formula  space group  case  theory  remark  result
6H-ZnS  P63mc  +1.6% biaxial strain in the (0001) plane, other dimensions held  DFT (PBEsol)  -  energy difference ΔE with respect to the unstrained lattice 5.100 meV/atom; average in-plane normal stress (+ tensile, − compressive) 2.808 GPa
Fe6Co5Ni  Cmmm  -1% biaxial strain in the (100) plane  EAM (force field)  -  energy difference ΔE with respect to the unstrained lattice 0.806 meV/atom; average in-plane normal stress (+ tensile, − compressive) -1.125 GPa
In6Ga2Te7S  Amm2  -1% uniaxial strain along [100]  DFT (r2SCAN)  -  energy difference ΔE with respect to the unstrained lattice 0.577 meV/atom; longitudinal stress in uniaxial tension (+) or compression (−) -0.577 GPa
Ti₃Zr₂Hf₂N₇  R3m  +1.5% biaxial strain in the (0001) plane  DFT-LDA  doubtful  energy difference ΔE with respect to the unstrained lattice 7.017 meV/atom
Ru₄Mn₂MoZr  R3̄m  -0.75% biaxial strain in the (0001) plane  PET-OMat-S (machine-learned potential)  -  energy difference ΔE with respect to the unstrained lattice 1.968 meV/atom; average in-plane normal stress (+ tensile, − compressive) -2.815 GPa
Na2HCl  R-3m  -0.5% biaxial strain in the (10-10) plane  DFT (PBEsol)  -  energy difference ΔE with respect to the unstrained lattice 0.273 meV/atom; average in-plane normal stress (+ tensile, − compressive) -0.228 GPa
VTi₃C₂N₂  R3m  -4.5% biaxial strain in the (0001) plane, other dimensions held  PET-MAD-S 1.6 (machine-learned potential)  -  energy difference ΔE with respect to the unstrained lattice 79.71 meV/atom; average in-plane normal stress (+ tensile, − compressive) -32.52 GPa
sinoite (Si₂N₂O)  -  -2.4% biaxial strain in the (001) plane  DFT (r2SCAN)  -  energy difference ΔE with respect to the unstrained lattice 13.82 meV/atom; average in-plane normal stress (+ tensile, − compressive) -7.578 GPa
cubic Na₃SbSe₄  -  +2% biaxial strain in the (001) plane, other dimensions held  DFT (PBEsol)  -  energy difference ΔE with respect to the unstrained lattice 3.039 meV/atom; average in-plane normal stress (+ tensile, − compressive) 0.912 GPa
ZnCdSi₂O₆  R3  +1% uniaxial strain along [1-100]  DFT (PBEsol)  -  energy difference ΔE with respect to the unstrained lattice 0.806 meV/atom; longitudinal stress in uniaxial tension (+) or compression (−) 2.871 GPa
NbAlO₄  Cmmm  +2.4% biaxial strain in the (010) plane, other dimensions held  MACE-MPA-0 (machine-learned potential)  -  energy difference ΔE with respect to the unstrained lattice 20.48 meV/atom; average in-plane normal stress (+ tensile, − compressive) 12.16 GPa
wurtzite MgTe  P63mc  +1% uniaxial strain along [1-100]  PET-OMAD-S (machine-learned potential)  -  energy difference ΔE with respect to the unstrained lattice 0.332 meV/atom; longitudinal stress in uniaxial tension (+) or compression (−) 0.323 GPa
MoWAl2N4  P3m1  +0.75% uniaxial strain along [0001]  SevenNet-0 (machine-learned potential)  -  energy difference ΔE with respect to the unstrained lattice 0.572 meV/atom; longitudinal stress in uniaxial tension (+) or compression (−) 2.134 GPa
D023 ZrAl3  I4/mmm  +4.5% biaxial strain in the (001) plane  EAM (force field)  doubtful: it relaxed to a cell whose proportions differ from the given one's by over 8%  energy difference ΔE with respect to the unstrained lattice 1.061 meV/atom; average in-plane normal stress (+ tensile, − compressive) 0.062 GPa
SnNCl  P3m1  -3% uniaxial strain along [1-100]  PBE+D3(BJ)  -  energy difference ΔE with respect to the unstrained lattice 5.192 meV/atom; longitudinal stress in uniaxial tension (+) or compression (−) -3.221 GPa
BaS₂  C2/c  +6.75% shear strain between [100] and [010]  DFT (PBE)  -  energy difference ΔE with respect to the unstrained lattice 5.083 meV/atom; σ_shear 0.802 GPa